DFT results

Q: What does PBEsol give for the (100) surface of tetragonal SrMnGe (space group #129) (4.0-Å-thick slab)?
A: The work function is 3.47 eV.

Task: estimate the WC result for a thin film exposing the (110) face of MgIrZn (about 9 Å thick, with indium in place of the outermost magnesium).
Answer: work function 4.71 eV

Q: What does vdW-DF-cx give for the (110) surface of tetragonal Ni3Cu (space group #123) (8.7-Å-thick slab)?
A: The work function is 4.79 eV.

Q: What does r2SCAN give for the (110) surface of cubic ScFeIrRh (space group #216) (4.4-Å-thick slab) (remark: doubtful)?
A: The work function is 4.03 eV.

Q: What does r2SCAN give for the (10-10) surface of Y3Pt2AgIn3 (space group P-62m) (6.7 Å film)?
A: The work function is 3.42 eV.

Task: estimate the PBEsol result for the (0001) surface of rhombohedral K4PdAs2 (space group #166) (9.2-Å-thick slab).
Answer: work function 2.43 eV

Q: What does HSE06 give for the (11-20) surface of rhombohedral ZrInSeS (space group #160) (3.6-Å-thick slab)?
A: The work function is 4.32 eV.

Q: What does r2SCAN give for the (001) surface of orthorhombic Mg6Ga5Al (space group #71) (19.2-Å-thick slab) (remark: doubtful)?
A: The work function is 3.75 eV.

Q: What does HSE06 give for the (10-10) surface of hexagonal Mg6PtGa2 (space group #189) (6.7-Å-thick slab)?
A: The work function is 4.08 eV.

Q: What does PBEsol give for a (100) film of TiIrAl2 (about 8 Å thick, with Ge for the outermost Al)?
A: The work function is 4.32 eV.

Q: What does PBEsol give for a thin film exposing the (001) face of MgRuO4 (around 10 Å in thickness, indices relative to the ordered structure's axes)?
A: The work function is 5.70 eV.

Task: estimate the HSE06 result for the (100) surface of LaRuPdSi2 (space group I-4m2) (8.2 Å film).
Answer: work function 4.03 eV

Q: What does PBEsol give for the (100) surface of tetragonal SrLaGe4 (space group #119) (9.0-Å-thick slab)?
A: The work function is 3.30 eV.

Q: What does PBEsol give for the (11-20) surface of ScMoO2 (space group R-3m) (7.6 Å film)?
A: The work function is 2.17 eV.

Q: What does r2SCAN+SOC give for the (10-10) surface of trigonal ditantalum carbide (Ta2C) (space group #162) (12.4-Å-thick slab)?
A: The work function is 3.52 eV.

Q: What does HSE06 give for the (100) surface of orthorhombic Ti2ZnAl3 (space group #65) (7.7-Å-thick slab)?
A: The work function is 4.19 eV.